We ran transition-state theory on optB88-vdW//r2SCAN+rVV10 on HfCl4 adsorbed on a full inhibitor layer of methanesulfonic acid (bound by MeSO3H + OH* → CH3SO3* + H2O; 3.4 per nm²), less one molecule per cell, on amorphous SiO2 with 4.1 OH per nm² (1.45 nm² cell, gas at 10 Pa) (remark: not checked against measurements; one patch of a glass that a learned potential made; the slab has a lower form; with estimated vibrations) and found that its lg θ_eq for molecular adsorption at 250 °C, with no reactions considered is -2.7.